Compound; Space group; System; Functional; Remark; Result
CoSi2; Fm-3m, #225; interstitial helium (He_i) diffusion, the diffusing helium pushes a host cobalt atom off its site and takes its place along the way; RPBE on rescaled r2SCAN geometries; not checked against measurements; "Em (3D diffusion, without ZPE) 2.22 eV; Em for 3D diffusion (incl. r2SCAN ZPE) 2.21 eV"
HfB2; P6/mmm, #191; interstitial hydrogen (H_i) diffusion; r2SCAN+rVV10 on rescaled r2SCAN geometries; not checked against measurements; "Em (3D diffusion, without ZPE) 1.35 eV; Em for 3D diffusion (incl. r2SCAN ZPE) 1.32 eV"
Ru2Al3; I4/mmm, #139; interstitial phosphorus (P_i) diffusion; PBEsol on rescaled r2SCAN geometries; not checked against measurements; "Em (3D diffusion, without ZPE) 2.41 eV; Em for 3D diffusion (incl. r2SCAN ZPE) 2.39 eV"
IrSi; Pnma, #62; interstitial iodine (I_i) diffusion, host Si pushed off its site and replaced by I in the relaxed initial state; r2SCAN; "not checked against measurements; the lowest interstitial has a host atom off its site, which may take a high barrier to reach; the small cell strains the interstitial, raising its energy; the small cell strains the saddle, raising its energy; a lower path may have been missed; reaching this path from the most stable site may cost more"; "Em (3D diffusion, without ZPE) 3.20 eV; migration energy for three-dimensional diffusion including zero-point energy 3.18 eV"